## unsupported (-111) nanosheet comprising 8 cationic layers of m-Hf0.5Zr0.5O2 (P21/c), Hf and Zr in alternate planes, bare
r2SCAN+rVV10 results
remark: not checked against measurements
spacing between cation layers 7 and 8 (counted from the face with the higher vacuum level): 3.165 Å

## unsupported (101) nanosheet comprising 8 cationic layers of orthorhombic Pca21-HfO2, polar axis c, with 1 HF taken up on each face per 36 Å² cell
r2SCAN+rVV10 results
remark: not checked against measurements
spacing between cation layers 7 and 8 (counted from the polarization's positive face): 1.682 Å